First-principles data

Q: What does r2SCAN meta-GGA give for Ca2B8O13(OH)2 (#2)?
A: The effective mass of holes at an angle of 19° to [101] is 8.0 m_e, the effective mass of holes at an angle of 19° to [11−1] is 37 m_e and the effective mass of holes at an angle of 23° to [1−1−1] is 39 m_e.

Task: estimate the r2SCAN meta-GGA result for LaZnZr2N4 (#63).
Answer: La 5d orbital occupancy per atom 1.5, occupied La 5d band centre relative to EF -4.90 eV, La 4f orbital occupancy per atom 0.3, occupied La 4f band centre relative to EF -3.61 eV, Zn 3d orbital occupancy per atom 9.9 and occupied Zn 3d band centre relative to EF -8.84 eV

Q: What does r2SCAN+rVV10 give for RbCdRuCl6 (#5)?
A: The effective hole mass along a direction tilted 2° from the c axis is 5.1 m_e, the hole effective mass mh* at 2° from the (100) normal is 22 m_e and the effective mass of holes in the b direction is 31 m_e.

Q: What does r2SCAN+U give for La2Mo2O7 (#88)?
A: The B0 is 183 GPa.

Q: What does r2SCAN meta-GGA give for La3Pd2In9 (#71)?
A: The product of resistivity and electron mean free path along the least favourable axis is 52.3 ×10⁻¹⁶ Ω m².

Q: What does r2SCAN shifted to the HSE06 gap give for Na3(CO3)F (#167)?
A: The static refractive index n(0) is 1.48, the optical dielectric constant is 2.19, the refractive index at a wavelength of 589 nm is 1.49, the double refraction at long wavelengths is 0.110, the Δn(589 nm) is 0.116 and the Abbe coefficient is 69.

Q: What does r2SCAN meta-GGA give for Mn2HfS4 (#91)?
A: The second-order elastic constant C11 is 113 GPa, the second-order elastic constant C12 is 42.0 GPa, the second-order elastic constant C13 is 59.7 GPa, the second-order elastic constant C33 is 95.2 GPa, the second-order elastic constant C44 is 36.9 GPa and the second-order elastic constant C66 is 18.6 GPa.

Q: What does r2SCAN meta-GGA give for Ga3Al13 (#38)?
A: The imaginary dielectric function ε2 (interband only) at 3 eV is 6.5 and the imaginary dielectric function ε2 (interband only) at 5 eV is 1.3.

Q: What does HSE06 hybrid DFT give for CsCeNb2O7 (#123)?
A: The computed band gap is 2.09 eV.

Task: estimate the r2SCAN+rVV10 result for U2H2Br3Cl (#156).
Answer: average electron effective mass 4.70 m_e

Q: What does r2SCAN+U give for Bi2NiO6 (#136)?
A: The mean net atomic charge of Bi from Bader analysis is 2.63 e, the mean net atomic charge of Ni from Bader analysis is 1.42 e and the mean net atomic charge of O from Bader analysis is -1.11 e.

Task: estimate the r2SCAN meta-GGA result for LaRhPdSbAs (#129).
Answer: As 4s orbital occupancy per atom 1.6, occupied As 4s band centre relative to EF -11.52 eV, As 4p orbital occupancy per atom 3.6 and occupied As 4p band centre relative to EF -3.62 eV

Task: estimate the r2SCAN meta-GGA result for Li2Ce2Ge3 (#63).
Answer: total magnetic moment per atom 0.00 μB per atom

Q: What does r2SCAN shifted to the HSE06 gap with spin–orbit coupling give for Na2TlBiSe4 (#10)?
A: The static refractive index n(0) is 3.28, the optical dielectric constant is 10.7, the refractive index at a wavelength of 589 nm is 3.61, the double refraction at long wavelengths is 0.306, the Δn(589 nm) is 0.433 and the optical absorption edge at 1 μm⁻¹ (direct transitions only) is 1.13 eV.

Task: estimate the r2SCAN meta-GGA result for Hf3V8In (#160).
Answer: saturation magnetization 0.062 T and spin polarization at EF -6 %

Q: What does r2SCAN meta-GGA give for SrPtSn (Pnma)?
A: The imaginary dielectric function ε2 (interband only) at 3 eV is 11 and the imaginary dielectric function ε2 (interband only) at 5 eV is 6.9.

Task: estimate the r2SCAN with spin–orbit coupling result for C21H13BF2N2S (#2).
Answer: spin splitting of the valence band 0.00 meV, k-linear spin-splitting coefficient of the valence band 0.00 eV Å, SOC-induced conduction-band spin splitting 0.00 meV and spin-splitting strength α in the conduction band 0.00 eV Å

Q: What does r2SCAN+rVV10 give for Ba2AuAl (#160)?
A: The logarithmic volume derivative of the magnetic moment is -2.71 and the bulk modulus (K) is 13.5 GPa.

Task: estimate the r2SCAN+U+rVV10 result for Mn4SiO4(TeO3)Cl2 (P21/m).
Answer: second-order elastic constant C46 0.9 GPa

Q: What does HSE06 hybrid DFT give for YAsTe (#62)?
A: The computed band gap is 0.58 eV.

Task: estimate the r2SCAN meta-GGA result for InGa3Al (#12).
Answer: Ga 4p orbital occupancy per atom 2.0, occupied Ga 4p band centre relative to EF -3.89 eV, Al 3p orbital occupancy per atom 2.0 and occupied Al 3p band centre relative to EF -4.20 eV

Q: What does r2SCAN meta-GGA give for MoAl (#129)?
A: The mean imaginary dielectric constant ε₂ due to interband transitions at wavelengths of 800 to 2500 nm is 9.9.

Q: What does r2SCAN meta-GGA give for CaScO(AsO4) (C2/c)?
A: The atomic volume is 13.0 Å^3/atom.

Q: What does r2SCAN meta-GGA give for Sc9ZrIn2 (P4/mmm)?
A: The nearest-neighbour spacing d(Sc–Sc) is 3.17 Å, the shortest Sc–In bond length is 3.20 Å and the shortest Sc–Zr bond length is 3.22 Å.

Task: estimate the r2SCAN meta-GGA result for Na3AgGe (#63).
Answer: position of the reflectivity dip 550 nm and minimum reflectance of the dip 49 %

Q: What does r2SCAN meta-GGA give for LaFe2SiN (#63)?
A: The B0 is 130 GPa.

Task: estimate the r2SCAN+rVV10 result for RbNa2AcCl6 (#146).
Answer: energy offset between the first and second valence bands 0.00 eV

Q: What does r2SCAN+rVV10 give for Cu2Mo(NH3)4(CN)8 (#43)?
A: The Vzz(Cu) is -12.1 ×10²¹ V/m², the η of the EFG at Cu is 0.10, the Cu NQCC (absolute value) is 64.3 MHz, the highest zero-field quadrupole resonance frequency of the Cu nuclei is 32.2 MHz, the Vzz(Mo) is -10.6 ×10²¹ V/m² and the η of the EFG at Mo is 0.64.

Task: estimate the r2SCAN+rVV10 result for C28H18N4O2 (#2).
Answer: mean net atomic charge of C from Bader analysis 0.22 e, mean net atomic charge of H from Bader analysis 0.07 e, mean net atomic charge of O from Bader analysis -1.16 e and mean net atomic charge of N from Bader analysis -1.26 e

Task: estimate the r2SCAN meta-GGA result for BaZn2Al5 (#71).
Answer: atomic volume 20.0 Å^3/atom

Q: What does r2SCAN+rVV10 shifted to the HSE06 gap give for SrAu2GeSe2S2 (C2)?
A: The computed onset–gap separation (E_onset − E_gap) is 1.12 eV, the optical absorption edge at 10 μm⁻¹ (direct transitions only) is 2.96 eV, the direct-transition absorption coefficient α(589 nm) is 0.31 per μm and the ideal solar cell efficiency η (thickness L = 0.5 μm, direct absorption) is 10.4 %.

Task: estimate the r2SCAN meta-GGA result for AgSnSeF (P4/nmm).
Answer: shortest Sn–F bond length 2.50 Å and shortest Ag–Se bond length 2.79 Å